{"formula": "(11-20)-oriented TaWMo2C4 surface", "sg": "P3m1", "case": "t_film = 5.8 Å", "xc": "r²SCAN", "N(E) within ~0.2 eV of E_F [states/eV per atom]": 0.538}
{"formula": "(110)-oriented RuCo2Al surface", "sg": "Fm-3m", "case": "t_film = 4.1 Å", "xc": "r²SCAN", "N(E) within ~0.2 eV of E_F [states/eV per atom]": 0.775, "spin polarisation near the Fermi level [%]": -34.11, "maximum spin magnetic moment on a single atom [μB]": 1.916}
{"formula": "InAl3N2As2", "sg": "P3m1", "xc": "PBEsol", "N(E) within ~0.2 eV of E_F [states/eV per atom]": 0.083, "G_Hill [GPa]": 38.27, "E_VRH [GPa]": 101.6, "C11 [GPa]": 142.0, "C12 [GPa]": 73.54, "C13 [GPa]": 65.52}
{"formula": "(110)-oriented Y2ZnIn surface", "sg": "Fm-3m", "case": "t_film = 10.3 Å", "xc": "LDA", "remark": "doubtful", "N(E) within ~0.2 eV of E_F [states/eV per atom]": 0.973}
{"formula": "Ag2Te2Se", "sg": "C2/m", "case": "(001) surface, 17.1 Å film", "xc": "HSE06", "N(E) within ~0.2 eV of E_F [states/eV per atom]": 0.564}
{"formula": "(110)-oriented RuPt surface", "sg": "P4/mmm", "case": "t_film = 7.6 Å", "xc": "PBEsol", "N(E) within ~0.2 eV of E_F [states/eV per atom]": 1.549}
{"formula": "(110)-oriented MgLaSi2 surface", "sg": "I41/amd", "case": "t_film = 4.5 Å", "xc": "HSE06", "N(E) within ~0.2 eV of E_F [states/eV per atom]": 0.347}
{"formula": "CaCuP2", "case": "(100) film, about 10 Å thick (on the ordered crystal's own axes), with Sr for the outermost Ca", "xc": "HSE06", "remark": "doubtful", "N(E) within ~0.2 eV of E_F [states/eV per atom]": 0.258}